{"formula": "otherwise H-terminated Si(001)-(2×1)", "case": "reaction GeH2(g) → GeH2* (addition to dangling bonds; the Ge atom bridges the two sites) at the two atoms of one dimer (bare Si and bare Si), lateral cell area of 2.36 nm²", "xc": "r²SCAN+rVV10", "length of the new Ge-Si bond in the product (shorter of two) [Å]": 2.38, "length of the new Ge-Si bond in the product (longer of two) [Å]": 2.38}
{"formula": "bixbyite In2O3", "sg": "Ia-3", "case": "Hf on In's site next to interstitial O, charge +1, on the In site with 6 O at 2.13 to 2.23 Å, atom: O with 1 O at 1.48 Å, 1 Hf at 2.08 Å and 1 In at 2.13 Å, part of the defect", "xc": "r²SCAN ΔSCF", "remark": "such values missed their lab check", "core-level O 1s binding-energy shift (relative to the perfect crystal) [eV]": 2.61, "initial-state part of the O 1s shift (relative to the perfect crystal) [eV]": 2.14, "final-state (screening) part of the O 1s shift (relative to the perfect crystal) [eV]": 0.47}